DFT results

We ran r2SCAN on Na$_{2}$CuAu$_{3}$ [R$\bar{3}$m] and found that its magnetization M is 0.00 μB/atom.

When Sr$_{2}$PI [R$\bar{3}$m] is calculated with r²SCAN+rVV10, the magnetization M is 0.00 μB/atom.

We ran r²SCAN+rVV10 on TiCuSi [Pnma] and found that its magnetization M is 0.00 μB/atom.

When Zn$_{4}$P$_{2}$Se [R$\bar{3}$m] is calculated with r²SCANh, the magnetization M is 0.00 μB/atom.

We ran r²SCAN+rVV10 on sodium magnesium hydride [Pnma] and found that its magnetization M is 0.00 μB/atom.

We ran r2SCAN on Ti$_{2}$BC [P$\bar{3}$m1] and found that its magnetization M is 0.00 μB/atom.

When ScCu2Zn2Ga [Cmmm] is calculated with r2SCAN, the magnetization M is 0.00 μB/atom.

We ran PBE on AcAlSi [P$\bar{6}$m2] and found that its magnetization M is 0.00 μB/atom.

When YRhBi [F$\bar{4}$3m] is calculated with r2SCAN, the magnetization M is 0.00 μB/atom.

When Cs$_{2}$AuC$_{6}$ [P$\bar{3}$m1] is calculated with PBE, the magnetization M is 0.00 μB/atom.

We ran rev-vdW-DF2 on Sc$_{3}$C$_{2}$Cl [P$\bar{3}$m1] and found that its magnetization M is 0.00 μB/atom.

When Ba2HfTiO6 [Fm-3m] is calculated with r2SCAN, the magnetization M is 0.00 μB/atom.